First-principles data

Ag4Ga (space group I4/m)
functional: r²SCAN
mean Bader charge on silver atoms: -0.07 e
mean Bader charge on gallium atoms: 0.26 e

C7H5NO5Sr (space group P-1)
functional: r2SCAN+rVV10
NN O–H separation: 0.97 Å
NN C–H separation: 1.08 Å
NN C–O separation: 1.25 Å
NN C–N separation: 1.33 Å
closest C–C contact distance: 1.38 Å
NN Sr–O separation: 2.47 Å

Ni2RhSi2 (space group C2/m)
functional: r²SCAN
volume per atom: 12.0 Å³ per atom

K2NaInF6 (space group Fm-3m)
functional: HSE06
computed energy gap: 7.73 eV

KNd(SO4)2 (space group P21/c)
functional: r²SCAN
G-modulus: 27.1 GPa
Young's modulus of elasticity: 67.5 GPa
Poisson's ratio: 0.24
crystal density: 3.79 g cm⁻³
inverse volume compressibility: 42.0 GPa
universal elastic anisotropy (AU): 0.58
lab value: KNd(SO4)2 (triclinic, P-1): density = 3.7 g/cm³ (pycnometry)

C11H10N2O5 (space group P-1)
functional: r2SCAN+rVV10
∂Eg/∂p: -66.3 meV/GPa
computed band-gap deformation potential dE_g/d ln V: 0.92 eV
computed aV (lowest direct gap): 0.62 eV
inverse volume compressibility: 13.9 GPa

Pb2UO2(PO4)2 (space group P-1)
functional: r2SCAN shifted to the HSE06 gap
refractive index n (λ → ∞): 1.84
electronic contribution to the dielectric constant: 3.39
refractive index at 589 nm: 1.88
Δn(λ → ∞): 0.076
Δn(589 nm): 0.065
reciprocal dispersive power: 30

La3EuHf4O14 (space group R-3m)
functional: r²SCAN
electron effective mass for density of states calculations: 6.6 m0
effective density of states for electrons at T = 300 K: 4.2e+20 per cm³
energy offset of the next same-spin conduction band: 3.88 eV
energy of the opposite-spin conduction band minimum above the CBM: 3.77 eV
valence-band hole effective mass: 5.1 m0
valence-band density-of-states effective mass: 5.9 m0

NaCuMnSe2 (space group P3m1)
functional: r²SCAN
formation energy per atom: -0.85 eV atom⁻¹

Sc2Ni3CuSi4 (space group P-4m2)
functional: r²SCAN
bulk modulus B0: 154 GPa

Sc2Ni2Cu (space group Immm)
functional: r²SCAN
N(EF): 0.60 per eV per atom

MoF6 (space group Pnma)
functional: r2SCAN+rVV10
effective mass of electrons along the crystallographic b axis: 14 m0
electron mass parallel to the a-axis: 17 m0
me*[001]: 19 m0